Computed values

HSE06 predicts that tetragonal CaNb<sub>2</sub>Pt<sub>2</sub> (I4/mmm) has a lowest zone-center optical phonon frequency (negative if imaginary) of 70.97 1/cm.
r2SCAN gives tetragonal Cd<sub>2</sub>SnGeP<sub>4</sub> (I-4) (+1.2% isotropic strain within the (100) plane) a lowest zone-center optical phonon frequency (negative if imaginary) of 62.65 1/cm.
HSEsol gives tetragonal ZrIn<sub>3</sub> (I4/mmm) (+1.2% isotropic strain within the (001) plane) a lowest zone-center optical phonon frequency (negative if imaginary) of 80.31 1/cm.
SevenNet-0 (machine-learned potential) predicts that orthorhombic MgRuO<sub>4</sub> (Pnc2) (under biaxial strain of +1.6% in the (001) plane, other dimensions fixed) has a lowest zone-center optical phonon frequency (negative if imaginary) of 122.2 1/cm.
GFN1-xTB (tight binding) predicts that hexagonal Zr<sub>2</sub>S (P6<sub>3</sub>/mmc) (uniaxial strain ε = +1.5% along [0001]) has a lowest zone-center optical phonon frequency (negative if imaginary) of 39.84 1/cm.
r2SCAN gives cubic TiNi<sub>2</sub> (Fd-3m) (uniaxial strain ε = -1.6% along [001]) a lowest zone-center optical phonon frequency (negative if imaginary) of -32.80 1/cm.
PBEsol predicts that ZrFeNiSi2 (I-4m2) has a lowest zone-center optical phonon frequency (negative if imaginary) of 168.0 1/cm.
r2SCAN gives monoclinic PbN₃Cl (P2₁/m) (+2.4% uniaxial strain along [001]) a lowest zone-center optical phonon frequency (negative if imaginary) of 27.16 1/cm, a mean high-frequency relative permittivity of 4.837 and a long-wavelength refractive index n<sub>∞</sub> averaged over polarisation directions of 2.199.
optB86b-vdW gives monoclinic TeSe<sub>2</sub> (C2/m) (uniaxially strained by +2% along [001], zero transverse strain) (remark: doubtful: it relaxed to a cell whose proportions differ from the given one's by over 8%) a lowest zone-center optical phonon frequency (negative if imaginary) of -68.55 1/cm.
HSE06 gives Nb3AsP2 (P-6m2) a lowest zone-center optical phonon frequency (negative if imaginary) of 159.3 1/cm.
r2SCAN gives monoclinic KSeO<sub>2</sub>Br (P2<sub>1</sub>/m) a lowest zone-center optical phonon frequency (negative if imaginary) of 13.05 1/cm, a mean high-frequency relative permittivity of 4.197 and a long-wavelength refractive index n<sub>∞</sub> averaged over polarisation directions of 2.049.
Stillinger-Weber (force field) gives rhombohedral ZnHg<sub>3</sub>Te<sub>4</sub> (R3m) a lowest zone-center optical phonon frequency (negative if imaginary) of 25.82 1/cm.